Calculated properties

We ran B3LYP-D4/C-PCM on the first intermediate in the aqueous cleavage of the Si-N bond of Si(NHSiH3)F2-NHSiH3 (a cluster model of silicon nitride) by HF with H3O⁺ (3 further explicit waters, etchant at 1 mol/L, its parts already together, associative path; at this point: adduct) and found that its interatomic distance r(Si-N) for the bond to the departing group is 1.714 angstrom.
When the third transition state in the aqueous cleavage of the Si-N bond of SiF2-NH in the ring SiF2NH(SiH2NH)2 (a cluster model of silicon nitride) by HF (3 further explicit waters, etchant at 1 mol/L, associative path; at this point: Si-O forms) is calculated with B3LYP-D4/C-PCM, the interatomic distance r(Si-N) for the bond to the departing group is 1.904 angstrom, the magnitude of the imaginary wavenumber is 60 cm-1, the internuclear distance of the nascent Si–O bond is 3.039 angstrom and the angle between the incoming and leaving groups at the reaction center is 69 deg.